Calculated properties

NaCuHgSnSe4 [I-4]
functional: PBEsol
volume: 26.9 A^3/atom

GaAl3P2Sb2 [R3m]
functional: HSE06
volume: 24.7 A^3/atom

BaCuAgGeS3Se [P1]
functional: PET-OMat-S (machine-learned potential)
remark: without LO-TO splitting
highest phonon wavenumber at q = 0 (without LO–TO splitting): 362 cm-1

Y2Zr2PbSb [Imma]
functional: r²SCAN+SOC
remark: doubtful: it includes the strain energy of another functional's geometry
ΔH_mix relative to YZrPb (P4/nmm) and YZrSb (P4/nmm): -1.782 meV/atom

FeCuB2 [Imm2]
functional: PBEsol
bulk modulus B_0: 214 GPa

cobalt mononitride [F-43m], at 12 GPa
functional: vdW-DF
remark: without LO-TO splitting
highest phonon wavenumber at q = 0 (without LO–TO splitting): 621 cm-1

Ta2Ti2C3 [R3m]
functional: optPBE-vdW
volume: 12.1 A^3/atom

CuAlSnSe4 [I-4], -2% biaxial strain in the (001) plane
functional: r2SCAN
remark: without LO-TO splitting
highest phonon wavenumber at q = 0 (without LO–TO splitting): 360 cm-1